First-principles data

Compound, Symmetry, Case, Method, Extinction ratio of the wire-grid polariser at a wavelength of 365 nm [dB], WGP transmission T (λ = 365 nm) [%]
LuIr3B, Pm-3m, "gap: HSE06, wavelength: 365, period: 100, width: 30, height: 150", "Meep, on r2SCAN", 34.2, 65